Calculated properties

When the recoil ejection of SiCl2 from the surface of (100) silicon substrate, originally bare with buckled dimers in a p(2×2) pattern, that has taken up 8.5 × 10¹⁴ Cl atoms cm⁻² (single trajectory, recoil energy 6.226 eV, whole SiCl2 group kicked along the outward surface normal, 2 Si–Si bonds to the surface, group's Si atom 3.57 Å below the topmost atom, 1.18 nm² cell, 0 K) is calculated with r2SCAN molecular dynamics, the magnetization integrated over the atomic spheres of the SiCl2 at 401.81 fs is 0.00 μB, the magnetization integrated over the atomic spheres of the SiCl2 at 489.25 fs is 0.00 μB and the magnetization integrated over the atomic spheres of the SiCl2 at 572.72 fs is 0.00 μB.